Simulation summary

NMe3 adsorbed on bare Ge(100), with buckled dimers (p(2×2)), not dissociated, surface concentration 0.78E14 cm-2 by r2SCAN+rVV10 => shortest bond from adsorbate N to surface Ge 2.13 Å, largest change in C-N bond length on adsorption 0.028 Å, largest change in C-H bond length on adsorption -0.012 Å